{"formula": "Mg2SiGeO6", "sg": "C2/m", "xc": "PBEsol", "bulk modulus K [GPa]": 194}